Calculated properties

Crystal & Space group & Functional & Theoretical VBM–CBM gap [eV] \\
\hline
TaRu3 & Pm-3m & HISS & 0.00 \\